- Ir(cyclo[CCH2CH2CHCHCH2CH2CH])* ⟶ Ir* + cyclo[CCH2CH2CHCHCH2CH2CH]* over iridium(211) with a preadsorbed O density of 3.7 nm⁻², in-plane cell area 1.09 nm²: harmonic transition-state theory on r2SCAN+rVV10//rev-vdW-DF2 (remark: the same calculation in rev-vdW-DF2 missed its lab check on clean surfaces' barriers; no saddle, and the path may rise further) log₁₀ of the forward rate constant kf (s⁻¹) at 200 °C -14.6, log₁₀ of the forward rate constant kf (s⁻¹) at 300 °C -9.8, log₁₀ of the forward rate constant kf (s⁻¹) at 400 °C -6.5, log10(k_rev/s⁻¹) at 300 °C, per site at unit coverages -1.4
- a-Al2SiO5, reaction Si-O + H2 → Si-H + H-O of one molecule with one Si-O bond, mean of representative bonds, n = 3: r2SCAN on r2SCAN+rVV10 geometries (remark: the same calculation in r2SCAN+rVV10 missed its lab check on reaction energies; a learned potential made the glass; the search is unsure in glasses with a metal; at some sites the attacked bond doesn't fully break) overall reaction energy from the free gas molecule and guest-free glass to the product (negative if downhill) 1.66 eV
- amorphous ternary oxide containing indium and gallium in a mole ratio of 1 to 1, In atom (neighbours O at 2.15, 2.15, 2.16, 2.19, 2.25 and 2.27 Å; nearest metal Ga at 3.24 Å; 3.62 Å from the defect) at an O vacancy with one H 3.4 Å away (charge 0; as H on metal; the missing O was bonded to 3 In and 1 Ga; the metals nearest to the vacant site are In at 1.6 Å, Ga at 2.2 Å, In at 2.3 Å, In at 3.3 Å and Ga at 3.6 Å): DFT (r2SCAN) (remark: a learned potential made the glass; this form is never the stable one in HSE06) s-orbital spin population in the atom's PAW sphere 0.001 electrons, p component of the local spin magnetization in the PAW sphere 0.001 electrons, on-site d spin population (PAW sphere) 0.001 electrons
- rock-salt MgO with 1 Sc for Mg and 1 N for O in 16 formula units, lowest arrangement found, stress-free, space group I4mm, pseudocubic axes a ≤ b ≤ c: DFT-LDA (remark: the same calculation in PBEsol on the r2SCAN+rVV10 structure missed its lab check) electronic dielectric constant along a 3.33, optical dielectric constant along the b axis 3.33, ε∞ along c 3.45
- amorphous In-Ga oxide (In:Ga = 3:1), In atom (bonded to 6 O; 3.79 Å from the defect) at interstitial H (charge +1; as a hydroxyl; nearest metals In at 2.4 Å, In at 2.4 Å, In at 2.8 Å, In at 2.9 Å and In at 2.9 Å): HSE06 on r2SCAN geometries (remark: such values missed their lab check, which had only other elements; a learned potential made the glass) ¹¹⁵In nuclear quadrupole coupling constant (C_Q) -354 MHz
- α-quartz SiO2 in P3221, As on Si's site next to Ga on Si's site, charge +1, spin 1/2, about C1 symmetry, nucleus: Si with 4 O at 1.59 to 1.70 Å, 1.7 Å from the atom with the most spin: hybrid DFT (HSE06) (remark: HSE06, which gave the structure, may spread the hole too far; the isotropic part lacks core polarization) A_iso(²⁹Si) 30.4 MHz, anisotropic ²⁹Si hyperfine constant b (A∥ = a + 2b) -0.67 MHz
- Si-N bond breaking in silicon nitride (modeled by the cluster Si(NHSiH3)2(NH2)-NHSiH3) by an aqueous etchant of HF plus H3PO4, reactants plus 3 explicit H2O, preformed etchant complex conc. 1 M, associative mechanism: r2SCAN-D4/SMD//B3LYP-D4 (remark: this method missed its lab check; ωB97M-V's Si-N barriers are far below those from measured etch rates) Gibbs free energy barrier at 25 °C (largest rise from the reactants or any preceding minimum) 34.5 kJ mol⁻¹, log10 of the pseudo-first-order Eyring rate constant per bond in s⁻¹ at 25 °C and 1 mol/L preassociated etchant 6.7
- the gas-phase ligand exchange HfH(CH3O)3 + AlH3 → HfH2(CH3O)2 + AlH2(CH3O): r2SCAN-D4//ωB97X-D3(BJ) (remark: not checked against measurements) enthalpy change of the reaction at 298 K 47.6 kJ mol⁻¹